## reidite (ZrSiO4) [I41/a], species: Al
r²SCAN results
energy given off on taking up solid Al: 1.31 eV per Al atom
mass that the first step takes up as Al: 39.3 %